First-principles data

Task: estimate the B3LYP-D4/C-PCM with no outer waters result for [Zr(C4H4O5)(OH)2(H2O)2] in aqueous solution (distorted pentagonal bipyramidal, singlet, ligand bound by 1 alcohol OH and 2 carboxyl O, protonated at coordinated alcohol O; ligand, in any protonation state: L-malate).
Answer: min. Zr–O bond length (ligand carboxyl O) 2.139 Å, greatest interatomic distance between zirconium and a carboxyl oxygen bonded to it 2.186 Å, bond length from Zr to the ligand's alcohol OH 2.343 Å, shortest Zr–OH bond length 1.992 Å, longest Zr–OH bond 2.020 Å and shortest Zr–O(water) distance 2.302 Å